Relaxed structures from a DFT study of interstitial C near the interface of nitrided SiO2 on the polar faces of 4H-SiC

They can include metastable forms and reference structures, such as a clean host or a free molecule. Learned potentials proposed many of the starting structures, and made any amorphous part.

A periodic cell (C83H3N13O62Si122), relaxed in r2SCAN:
283
Lattice="11.0972 0 0 -0.4268 11.089 0 -0.4669 -0.38 26.8402" pbc="T T T"
C 3.253 7.332 0.438
Si 5.095 7.889 0.431
C 7.982 0.718 0.573
C 0.173 7.945 0.634
C 2.023 2.092 0.711
N 5.404 9.62 0.737
N 5.01 1.412 0.912
C 10.103 2.942 0.852
C 1.186 5.083 0.857
N 8.348 8.788 0.934
N 2.452 10.275 0.895
N 10.538 10.974 0.9
N 7.058 3.708 1.019
N 4.196 4.317 0.997
N 9.131 5.875 1.08
Si 2.003 8.556 1.223
Si 1.581 0.338 1.34
Si 9.726 1.137 1.338
Si 10.041 9.283 1.291
Si 7.087 10.014 1.269
Si 4.152 10.772 1.304
Si 6.673 1.949 1.361
Si 3.767 2.611 1.367
Si 0.757 3.351 1.436
Si 2.951 5.565 1.362
Si 8.743 4.17 1.481
Si -0.208 6.269 1.465
Si 5.784 4.863 1.579
C 5.981 6.876 1.639
Si 7.953 7.146 1.59
C 5.265 7.539 3.145
C 2.066 8.452 3.143
C 1.616 0.36 3.231
C 9.714 1.109 3.235
C 6.746 1.826 3.25
C 10.178 9.213 3.209
C 7.157 9.988 3.202
C 4.201 10.685 3.196
C 3.749 2.56 3.263
C 0.778 3.32 3.3
C 8.862 4.069 3.34
C 2.941 5.558 3.262
C -0.074 6.268 3.317
C 5.897 4.734 3.412
C 8.092 7.04 3.422
Si 3.831 8.906 3.718
Si 0.791 9.71 3.839
Si 6.321 0.105 3.873
Si 3.329 0.824 3.871
Si 0.338 1.583 3.887
Si 8.44 2.328 3.91
Si 5.464 3.024 3.942
Si 2.494 3.812 3.901
Si 10.585 4.544 3.937
Si 1.647 6.758 3.879
Si 6.801 8.254 3.941
Si 8.88 10.459 3.853
Si 7.603 5.296 3.995
Si 4.645 5.976 3.964
Si 9.778 7.518 3.957
C 3.789 8.94 5.69
C 0.787 9.702 5.748
C 6.324 0.105 5.779
C 3.338 0.831 5.77
C 0.345 1.577 5.78
C 8.451 2.32 5.803
C 5.471 3.043 5.823
C 2.492 3.805 5.793
C 10.591 4.544 5.816
C 4.62 6.018 5.833
C 1.636 6.757 5.78
C 9.755 7.512 5.833
C 6.751 8.256 5.825
C 8.884 10.446 5.762
C 7.6 5.293 5.858
Si 1.63 0.335 6.388
Si 9.734 1.08 6.401
Si 6.748 1.82 6.435
Si 3.765 2.559 6.415
Si 0.779 3.306 6.411
Si 8.879 4.052 6.432
Si 2.914 5.529 6.426
Si -0.072 6.275 6.426
Si 5.045 7.744 6.425
Si 2.072 8.476 6.384
Si 10.177 9.232 6.419
Si 7.177 9.973 6.426
Si 4.191 10.679 6.379
Si 5.892 4.779 6.452
Si 8.037 7.022 6.451
C 1.626 0.334 8.275
C 9.732 1.076 8.283
C 6.747 1.829 8.322
C 3.766 2.569 8.295
C 0.776 3.307 8.295
C 8.87 4.058 8.301
C 5.886 4.788 8.334
C 2.912 5.531 8.304
C -0.086 6.279 8.301
C 8.027 7.018 8.337
C 5.032 7.749 8.317
C 2.056 8.482 8.299
C 10.167 9.238 8.313
C 7.171 9.972 8.317
C 4.18 10.688 8.292
Si 5.034 1.33 8.938
Si 2.071 2.048 8.893
Si 10.135 2.808 8.881
Si 1.202 5.064 8.904
Si 9.312 5.777 8.949
Si 2.472 10.204 8.946
Si -0.5 10.958 8.942
Si 8.029 0.602 8.951
Si 7.171 3.562 8.953
Si 4.178 4.294 8.958
Si 6.311 6.519 8.956
Si 3.327 7.251 8.959
Si 0.34 7.996 8.95
Si 8.457 8.749 8.952
Si 5.46 9.467 8.951
C 10.121 2.81 10.731
C -0.073 -0.119 10.849
C 8.024 0.61 10.847
C 5.024 1.337 10.838
C 2.076 2.042 10.757
C 7.172 3.572 10.845
C 1.197 5.079 10.764
C 9.306 5.777 10.849
C 8.45 8.758 10.846
C 4.176 4.301 10.866
C 6.306 6.522 10.851
C 3.311 7.246 10.869
C 0.316 7.995 10.864
C 5.448 9.462 10.854
C 2.458 10.203 10.866
Si 0.765 3.308 11.168
Si 8.022 7.025 11.447
Si 1.624 0.369 11.511
Si 9.744 1.12 11.453
Si 6.731 1.847 11.454
Si 3.736 2.573 11.471
Si 8.899 4.041 11.454
Si 5.895 4.798 11.487
Si 2.874 5.516 11.499
Si -0.087 6.254 11.499
Si 5.016 7.73 11.502
Si 2.017 8.473 11.497
Si 10.153 9.259 11.486
Si 7.153 9.977 11.469
Si 4.172 10.7 11.473
C 0.762 3.307 12.893
C 6.71 1.864 13.324
C 8.022 7.038 13.311
C 9.754 1.151 13.353
C 3.716 2.589 13.382
C 8.928 4.033 13.375
C 5.926 4.812 13.399
C 2.848 5.485 13.436
C 4.992 7.706 13.425
C 1.992 8.467 13.386
C 10.137 9.294 13.397
C 7.136 9.989 13.359
C 4.162 10.691 13.368
C 1.62 0.396 13.507
C -0.102 6.234 13.455
Si 0.387 1.819 13.918
Si 8.433 2.341 13.94
Si 2.242 3.717 13.905
Si -0.347 4.364 13.918
Si 7.681 5.312 13.934
Si 3.705 8.963 13.95
Si 6.279 0.141 13.964
Si 3.361 0.868 14.023
Si 5.448 3.11 14.001
Si 9.699 7.564 13.967
Si 6.723 8.243 13.985
Si 8.828 10.536 13.965
Si 4.573 5.948 14.056
Si 1.59 6.714 14.097
Si 0.739 9.726 14.085
C 0.765 3.284 15.215
H 6.731 8.233 15.466
O 3.663 0.956 15.65
O 8.413 2.182 15.581
O 7.94 5.442 15.553
O 3.496 8.92 15.575
O 8.573 10.73 15.602
N 6.321 0.4 15.709
O 4.556 5.674 15.695
N 9.507 7.768 15.676
N 5.396 3.098 15.763
N 0.742 9.416 15.836
N 1.638 6.78 15.88
Si 7.942 0.749 16.214
Si 5.08 1.46 16.312
H 0.751 3.26 16.304
Si 2.138 8.424 16.316
Si 8.972 6.319 16.441
Si 5.013 4.495 16.733
O 10.342 5.438 16.7
Si -0.627 8.769 16.709
Si 0.597 6.244 17.181
O 6.1 5.199 17.718
O 0.027 7.677 17.733
O 7.916 0.889 17.793
O 3.907 3.932 17.821
O 8.205 6.784 17.756
O 2.583 8.418 17.848
O 9.726 9.661 17.839
O 4.926 1.53 17.93
Si 6.842 6.387 18.518
O 1.102 5.637 18.62
Si 3.982 2.594 18.746
O 5.941 7.729 18.68
O 0.26 0.635 18.763
O 2.501 1.975 18.9
Si 9.983 10.475 19.207
Si 7.606 0.425 19.302
Si 2.444 8.849 19.386
O 2.041 10.417 19.398
O 6.001 10.388 19.353
Si 1.691 0.748 19.523
O 8.986 -0.222 19.801
Si 5.516 8.874 19.75
O 7.365 5.845 19.938
Si 0.601 6.383 20.013
O 3.928 8.792 20.017
O 10.051 6.303 20.105
O 1.412 7.812 20.111
O 7.413 1.786 20.155
O 4.561 2.826 20.229
O -0.396 9.841 20.556
Si 8.728 5.604 20.773
O 8.882 3.98 20.922
O 1.346 0.946 21.108
O 6.223 8.486 21.148
Si 7.877 2.779 21.364
O 1.022 5.581 21.366
Si 5.073 2.691 21.755
Si 0.167 10.756 21.799
O 6.495 3.462 21.891
O 5.405 1.16 22.187
O 8.452 6.278 22.209
O 7.517 10.519 22.159
O 8.592 1.911 22.538
Si 6.548 9.281 22.501
O 10.472 0.112 22.737
O 3.936 3.226 22.759
O 1.255 10.053 22.764
Si 8.921 0.391 23.004
Si 0.995 5.801 22.96
O 5.221 9.863 23.214
O 1.465 7.285 23.386
Si 5.243 0.297 23.546
Si 7.622 6.714 23.504
O 7.28 8.283 23.502
O 1.948 4.686 23.602
O -0.435 5.731 23.69
O 6.267 5.853 23.655
O 3.945 7.085 23.737
O 3.69 0.349 23.908
Si 3.189 3.792 24.07
Si 2.005 10.472 24.138
Si 4.962 6.122 24.544
Si 2.591 7.581 24.484
O 8.61 0.028 24.571
O 6.12 0.851 24.806
O 8.472 6.538 24.849
O 4.272 4.692 24.876
O 2.556 9.139 24.858
O 2.557 2.66 25.04
O 1.46 0.218 25.112
Si 9.944 5.987 25.118
O -0.104 2.24 25.227
O 8.21 2.352 25.398
Si 7.578 0.843 25.538
Si 1.383 1.736 25.679
O 9.773 4.476 25.655
Si 9.659 2.897 25.889
O 2.399 6.723 25.872
O 5.306 6.98 25.876
O -0.386 7.105 26.061
H 0.743 4.701 26.605

A periodic cell (C167H6N26O124Si244, charge +2), relaxed in HSE06:
567
Lattice="10.6704 11.089 0 -11.524 11.089 0 -0.4669 -0.38 26.8402" pbc="T T T"
C -3.539 11.778 0.558
C 7.563 11.792 0.565
C 3.321 7.287 0.732
C 0.213 7.941 0.689
C -9.491 13.15 0.716
C 1.601 13.147 0.728
C 2.85 18.371 0.694
C -0.254 19.028 0.67
C -0.963 2.941 0.82
C -4.763 6.511 0.759
C -1.402 14.024 0.825
C 1.223 5.062 0.886
C 6.327 6.629 0.901
N -2.722 8.782 0.907
N 8.376 8.795 0.925
N -5.694 9.558 0.888
N 5.404 9.573 0.917
N -0.556 10.969 0.92
N 10.548 10.975 0.919
N -6.519 12.457 0.942
C 0.783 16.143 0.875
N -1.845 5.823 1.026
N -8.65 10.245 0.956
N 2.451 10.251 0.964
N 4.578 12.47 0.953
N -4.438 14.697 1.001
N 6.669 14.696 0.996
N -7.326 15.37 0.992
N 3.764 15.372 0.995
N -2.3 16.921 1.033
Si -6.076 7.844 1.294
Si -1.054 9.285 1.313
Si -3.996 9.993 1.277
Si 7.108 10.037 1.304
Si -1.799 12.214 1.334
Si 9.305 12.231 1.334
Si 1.562 19.633 1.331
Si -1.456 20.396 1.326
Si 0.766 3.333 1.445
Si -3.054 7.072 1.419
Si 4.945 7.963 1.439
Si 1.982 8.56 1.354
Si -6.96 10.739 1.383
Si 4.121 10.79 1.405
Si -9.941 11.412 1.377
Si 1.143 11.418 1.383
Si -4.844 12.95 1.372
Si 6.255 12.999 1.378
Si -7.777 13.645 1.385
Si 3.328 13.685 1.388
Si 0.339 14.417 1.443
Si 2.518 16.603 1.443
Si -2.322 4.137 1.455
Si 2.933 5.521 1.47
Si -0.164 6.25 1.488
Si -2.735 15.213 1.478
Si 5.414 15.866 1.457
Si -0.571 17.337 1.479
Si -3.357 18.232 1.51
Si -5.726 15.714 1.553
C -6.109 7.77 3.206
C 1.994 8.497 3.245
C -0.972 9.236 3.22
C -3.97 10.026 3.197
C 7.129 10.038 3.214
C -1.844 12.22 3.229
C 9.258 12.226 3.23
C 1.557 19.585 3.229
C -1.398 20.333 3.227
C 0.749 3.335 3.306
C -2.266 4.089 3.315
C 2.884 5.567 3.32
C -0.12 6.289 3.333
C -3.121 7.055 3.289
C 4.987 7.796 3.276
C -6.958 10.731 3.262
C 4.137 10.742 3.279
C -9.945 11.472 3.26
C 1.149 11.468 3.266
C -4.815 12.944 3.255
C 6.283 12.948 3.262
C -7.812 13.682 3.271
C 3.283 13.683 3.276
C 0.317 14.422 3.305
C -2.695 15.178 3.325
C -5.668 15.937 3.344
C 5.427 15.918 3.317
C 2.452 16.653 3.306
C -0.55 17.378 3.326
C -3.549 18.156 3.325
Si 0.3 1.608 3.902
Si 2.448 3.827 3.936
Si -0.553 4.562 3.939
Si -3.543 5.33 3.937
Si 1.581 6.791 3.933
Si -1.414 7.538 3.92
Si -4.403 8.294 3.872
Si 6.702 8.325 3.917
Si -7.391 9.001 3.872
Si 3.687 9.033 3.918
Si 0.715 9.741 3.89
Si -2.262 10.482 3.861
Si 8.842 10.498 3.872
Si -5.25 11.22 3.895
Si 5.846 11.243 3.909
Si -8.239 11.953 3.908
Si 2.852 11.97 3.917
Si -0.13 12.693 3.902
Si -3.116 13.434 3.912
Si 7.979 13.447 3.909
Si -6.104 14.155 3.931
Si 4.997 14.183 3.917
Si 2.026 14.921 3.929
Si -0.969 15.649 3.942
Si 4.154 17.152 3.919
Si 1.167 17.877 3.92
Si -1.812 18.638 3.941
Si 0.301 20.832 3.888
Si 4.565 6.076 3.954
Si -3.952 16.417 3.962
C 0.3 1.61 5.786
C 2.447 3.837 5.808
C -0.549 4.571 5.811
C -3.542 5.326 5.811
C 4.579 6.068 5.818
C 1.586 6.794 5.812
C -1.412 7.538 5.799
C -4.406 8.283 5.774
C 6.696 8.289 5.799
C -7.39 9.004 5.774
C 3.705 9.011 5.803
C 0.725 9.737 5.781
C -2.263 10.479 5.76
C 8.836 10.483 5.767
C -5.25 11.228 5.787
C 5.847 11.23 5.799
C -8.234 11.965 5.793
C 2.86 11.966 5.801
C -0.129 12.697 5.786
C -3.113 13.441 5.793
C 7.984 13.442 5.794
C -6.092 14.186 5.801
C 5.004 14.184 5.798
C 2.019 14.925 5.805
C -0.976 15.66 5.811
C -3.967 16.418 5.822
C 4.151 17.153 5.799
C 1.159 17.882 5.803
C -1.836 18.63 5.809
C 0.3 20.828 5.778
Si 0.733 3.337 6.42
Si -2.266 4.087 6.416
Si 2.87 5.565 6.434
Si -0.133 6.306 6.421
Si -3.121 7.051 6.426
Si -6.105 7.784 6.423
Si 4.991 7.792 6.444
Si 2 8.516 6.443
Si -0.983 9.258 6.42
Si -3.97 9.996 6.412
Si 7.13 10.009 6.43
Si -6.958 10.727 6.418
Si 4.138 10.739 6.435
Si -9.944 11.461 6.407
Si 1.152 11.46 6.41
Si -1.834 12.196 6.403
Si 9.263 12.204 6.406
Si -4.815 12.945 6.428
Si 6.279 12.955 6.431
Si -7.801 13.689 6.424
Si 3.3 13.693 6.423
Si 0.31 14.423 6.419
Si -2.688 15.171 6.421
Si -5.673 15.915 6.443
Si 5.424 15.915 6.43
Si 2.449 16.653 6.423
Si -0.551 17.393 6.424
Si -3.543 18.144 6.442
Si 1.581 19.603 6.429
Si -1.404 20.354 6.426
C -1.408 1.106 8.277
C 0.736 3.339 8.293
C -2.27 4.092 8.282
C -5.25 4.823 8.312
C 2.877 5.565 8.302
C -0.134 6.311 8.291
C -3.117 7.047 8.312
C -6.105 7.779 8.308
C 4.992 7.781 8.322
C -9.092 8.513 8.319
C 2.003 8.514 8.33
C -0.978 9.262 8.307
C -3.971 9.995 8.3
C 7.127 9.999 8.312
C -6.958 10.728 8.308
C 4.139 10.731 8.321
C -9.94 11.455 8.279
C 1.157 11.455 8.283
C -1.834 12.193 8.274
C -4.818 12.953 8.307
C 6.279 12.954 8.313
C -7.79 13.695 8.292
C 3.307 13.695 8.294
C 0.31 14.427 8.292
C -2.696 15.179 8.283
C -5.676 15.912 8.318
C 2.452 16.653 8.294
C -0.56 17.4 8.29
C -3.542 18.137 8.321
C -1.404 20.352 8.31
Si -1.006 2.841 8.87
Si -3.966 3.596 8.942
Si 1.161 5.098 8.895
Si -1.83 5.807 8.937
Si -4.825 6.548 8.946
Si -2.685 8.773 8.941
Si -5.676 9.495 8.945
Si -11.64 10.987 8.94
Si -0.543 10.984 8.94
Si -3.536 11.717 8.935
Si 7.56 11.723 8.944
Si -6.527 12.455 8.94
Si 4.571 12.46 8.948
Si -9.49 13.169 8.889
Si 1.609 13.168 8.891
Si -1.43 13.926 8.869
Si -4.391 14.682 8.941
Si 0.739 16.186 8.892
Si -2.254 16.894 8.94
Si -3.11 19.866 8.949
Si -7.808 7.28 8.957
Si 3.286 7.282 8.968
Si 0.289 8.023 8.959
Si 5.42 9.5 8.959
Si -8.667 10.237 8.954
Si 2.428 10.239 8.964
Si -7.381 15.418 8.956
Si 3.718 15.418 8.952
Si -5.251 17.638 8.955
Si -0.133 19.113 8.956
C -1.012 2.837 10.714
C -9.478 13.158 10.743
C 1.621 13.157 10.746
C -1.438 13.925 10.712
C 0.74 16.198 10.747
C -3.958 3.6 10.83
C 1.165 5.111 10.75
C -1.825 5.802 10.833
C -4.821 6.546 10.836
C -2.681 8.781 10.829
C -5.682 9.484 10.839
C -11.633 10.994 10.838
C -0.535 10.994 10.838
C -3.534 11.723 10.826
C 7.562 11.725 10.834
C -6.531 12.457 10.827
C 4.567 12.458 10.836
C -4.384 14.688 10.827
C -2.251 16.891 10.833
C -5.248 17.636 10.842
C -3.108 19.871 10.835
C -7.816 7.271 10.857
C 3.28 7.272 10.866
C 0.279 8.019 10.861
C 5.414 9.486 10.851
C -8.674 10.231 10.857
C 2.424 10.231 10.868
C -7.376 15.42 10.855
C 3.722 15.419 10.854
C -0.147 19.108 10.857
Si 0.732 3.336 11.142
Si 0.307 14.425 11.141
Si -1.387 1.146 11.439
Si -2.231 4.066 11.44
Si -3.106 7.05 11.434
Si -3.976 10 11.449
Si -1.814 12.234 11.435
Si -4.823 12.963 11.435
Si 6.274 12.966 11.444
Si -2.656 15.153 11.437
Si -3.532 18.139 11.438
Si -5.231 4.824 11.479
Si 2.843 5.542 11.492
Si -0.122 6.278 11.492
Si -6.11 7.752 11.489
Si 4.986 7.753 11.498
Si -9.111 8.497 11.48
Si 1.984 8.498 11.489
Si -0.98 9.283 11.476
Si 7.12 10.003 11.459
Si -6.956 10.726 11.452
Si 4.14 10.73 11.465
Si -9.935 11.485 11.499
Si 1.163 11.487 11.506
Si -7.819 13.691 11.457
Si 3.279 13.692 11.463
Si -5.657 15.912 11.479
Si 2.42 16.631 11.487
Si -0.545 17.366 11.487
Si -1.405 20.372 11.477
C 0.734 3.33 12.864
C 0.308 14.419 12.862
C -1.369 1.173 13.334
C -3.097 7.062 13.295
C -3.985 10.01 13.33
C 7.11 10.012 13.34
C -6.958 10.713 13.335
C -1.796 12.262 13.33
C -4.839 12.974 13.298
C 6.258 12.977 13.309
C -2.619 15.139 13.349
C -3.523 18.149 13.298
C -2.193 4.052 13.355
C -5.19 4.834 13.389
C 2.823 5.503 13.422
C -0.129 6.254 13.44
C -6.127 7.722 13.405
C 4.969 7.722 13.415
C -9.127 8.487 13.359
C 1.967 8.488 13.369
C -0.985 9.316 13.381
C 4.137 10.715 13.351
C -7.836 13.703 13.358
C 3.262 13.705 13.368
C -5.616 15.921 13.389
C 2.4 16.591 13.417
C -0.553 17.342 13.433
C -1.411 20.404 13.382
C -9.934 11.506 13.478
C 1.165 11.509 13.488
Si 0.359 1.842 13.886
Si -2.69 2.36 13.924
Si 2.211 3.737 13.877
Si -0.372 4.384 13.894
Si -3.432 5.335 13.918
Si -7.411 8.985 13.914
Si 3.683 8.985 13.926
Si -2.295 10.557 13.941
Si 8.803 10.557 13.945
Si -5.266 11.249 13.928
Si 5.828 11.254 13.944
Si -0.068 12.932 13.887
Si -3.117 13.448 13.918
Si 1.785 14.828 13.878
Si -0.798 15.473 13.889
Si -3.856 16.421 13.918
Si -1.842 18.672 13.95
Si -6.545 5.963 14.05
Si 4.55 5.96 14.048
Si -1.42 7.587 13.954
Si -4.397 8.266 13.961
Si 6.701 8.265 13.968
Si -8.191 11.977 13.981
Si 2.908 11.982 14.002
Si -6.102 14.215 13.976
Si 4.995 14.22 13.989
Si 1.566 6.736 14.077
Si -10.376 9.744 14.059
Si 0.717 9.747 14.064
Si 1.144 17.825 14.065
C 0.738 3.3 15.176
C 0.309 14.391 15.175
H -4.386 8.265 15.441
H 6.717 8.26 15.448
O -3.144 5.464 15.53
O -7.604 8.948 15.534
O 3.483 8.946 15.546
O -3.552 16.539 15.528
O -2.707 2.193 15.562
O -2.548 10.744 15.574
O 8.548 10.743 15.577
O -7.889 12.052 15.6
O 3.214 12.065 15.623
O -3.139 13.282 15.555
O 4.541 5.664 15.684
N -1.595 7.788 15.665
N -5.22 11.494 15.667
N 5.873 11.507 15.685
N -6.15 14.183 15.735
N 4.948 14.199 15.749
O 4.122 16.764 15.688
N -2.004 18.862 15.662
N 0.733 9.434 15.808
N 1.22 17.888 15.836
N 0.32 20.515 15.802
N 1.632 6.805 15.854
Si -3.606 11.848 16.181
Si 7.494 11.848 16.187
H 0.723 3.27 16.264
Si -8.954 8.439 16.27
Si 2.127 8.447 16.28
Si -6.471 12.54 16.254
Si 4.629 12.561 16.286
H 0.293 14.363 16.262
Si -2.111 6.329 16.423
Si -2.518 17.406 16.42
O -0.739 5.453 16.679
Si -0.622 8.787 16.692
Si -6.518 15.57 16.714
Si 4.588 15.59 16.731
O -1.147 16.532 16.689
Si -1.025 19.853 16.686
Si 0.212 17.339 17.147
Si 0.605 6.267 17.158
O -4.975 5.19 17.708
O 0.027 7.69 17.712
O -5.415 16.262 17.693
O -3.302 17.856 17.731
O -0.369 18.76 17.705
O -2.869 6.769 17.75
O -8.493 8.43 17.796
O 2.585 8.45 17.808
O -1.312 9.707 17.83
O -3.622 11.972 17.762
O 7.484 11.956 17.767
O -7.606 14.993 17.814
O 3.507 15.022 17.841
O -1.726 20.766 17.819
O -6.644 12.559 17.861
O 4.474 12.606 17.901
Si -4.223 6.364 18.517
Si -4.646 17.424 18.498
O 1.144 5.67 18.591
O 0.808 16.734 18.554
O -5.133 7.695 18.68
O 5.974 7.659 18.722
Si -7.543 13.631 18.695
O 0.25 0.656 18.841
O -0.133 11.754 18.843
Si 3.578 13.677 18.751
O -9.029 13.063 18.943
O 2.094 13.088 18.978
Si -1.078 10.487 19.219
Si -1.517 21.542 19.211
Si -8.629 8.849 19.33
Si 2.469 8.867 19.344
O 6.011 10.333 19.311
O -5.061 10.351 19.321
Si -3.899 11.483 19.264
Si 7.192 11.451 19.26
O -9.057 10.407 19.356
O 2.091 10.434 19.392
Si -9.822 11.819 19.556
Si 1.308 11.838 19.581
Si 5.532 8.835 19.741
Si -5.564 8.851 19.727
O 8.553 10.777 19.759
O -2.516 10.863 19.778
O -3.672 5.843 19.939
O -4.068 16.852 19.892
Si 0.657 6.41 19.987
O -7.153 8.796 19.971
O 3.944 8.752 19.988
O -1.333 17.185 19.959
Si 0.296 17.431 19.964
O -0.975 6.236 20.108
O 1.417 7.86 20.068
O -4.111 12.823 20.146
O 7.002 12.784 20.148
O -6.856 13.787 20.139
O 1.019 18.901 20.059
O 4.209 13.867 20.22
O -0.382 9.83 20.57
O -0.812 20.896 20.564
Si -2.302 5.513 20.728
Si -2.672 16.594 20.659
O -2.18 3.884 20.786
O -2.658 14.991 20.964
O -4.89 8.46 21.136
O 6.215 8.489 21.166
O -10.105 11.947 21.161
O 1.006 11.956 21.185
Si -3.167 2.709 21.312
O 1.17 5.706 21.362
Si -3.655 13.777 21.379
O 0.736 16.746 21.376
Si -6.441 13.531 21.661
Si 4.71 13.692 21.737
Si -10.891 10.676 21.82
Si 0.21 10.687 21.833
O -5.075 14.369 21.949
O 6.13 14.458 21.886
O -2.768 17.417 22.048
O 7.585 10.516 22.14
O -6.082 12.021 22.127
O -2.515 6.041 22.235
O -3.479 10.396 22.174
O 5.011 12.156 22.186
O -2.408 1.892 22.497
Si -4.466 9.171 22.499
Si 6.638 9.277 22.49
O -2.915 12.909 22.531
O -7.732 13.921 22.554
O -0.569 0.057 22.771
O -9.843 9.915 22.798
O 1.251 9.907 22.814
O -0.992 11.161 22.781
O 3.571 14.2 22.751
Si 1.244 5.738 22.956
Si -2.552 11.404 23.01
Si 8.557 11.471 22.996
Si 0.847 16.845 22.977
O -5.103 16.953 23.105
O -5.735 9.742 23.317
O 5.361 9.817 23.31
Si -3.692 17.801 23.269
O 1.705 4.255 23.383
O -3.709 8.113 23.404
O 7.455 8.253 23.413
Si -3.356 6.558 23.488
O 2.376 6.775 23.488
Si -6.224 11.25 23.545
O 1.403 15.437 23.508
O 1.881 17.986 23.453
Si 4.866 11.331 23.564
O -4.705 5.687 23.689
O -0.541 17.16 23.748
Si 3.048 3.502 23.79
O -0.091 6.128 23.755
O -7.779 11.253 23.904
O 3.309 11.271 23.904
Si 2.752 14.737 24.019
Si 5.214 5.78 24.107
O 4.173 4.615 24.243
Si -9.068 10.334 24.159
Si 2.041 10.332 24.165
O 4.649 7.208 24.539
O -2.89 11.089 24.583
O 8.192 11.136 24.559
O -6.542 7.292 24.696
O -2.973 17.479 24.669
Si -5.819 5.846 24.835
O -2.458 6.508 24.818
Si -8.136 7.496 24.792
Si 3.031 7.469 24.773
O -5.375 11.938 24.769
O 5.708 11.97 24.813
O 3.752 15.756 24.779
O -8.577 9.023 24.937
O 2.598 8.992 24.89
O -8.905 13.638 25.017
Si -0.969 6.045 25.111
O -10.007 11.22 25.127
O 2.205 13.611 25.051
Si -1.454 17.1 25.073
O -0.061 2.149 25.229
O 1.104 11.19 25.159
O -0.484 13.231 25.239
O -2.828 2.381 25.38
O -3.265 13.439 25.382
O -1.085 4.467 25.492
Si -3.922 11.928 25.514
Si 7.177 11.969 25.521
O -1.582 15.542 25.512
O -5.31 16.355 25.526
Si 1.418 1.645 25.675
Si 1.003 12.724 25.687
Si -1.36 2.913 25.843
Si -1.795 13.973 25.845
O -0.259 7.129 26.137
O 2.074 17.785 26.138
O -0.856 18.23 26.116
O -5.001 5.859 26.222
O 2.744 6.678 26.163
H 0.797 4.685 26.638
H 0.359 15.772 26.626
C -5.492 16.89 26.562
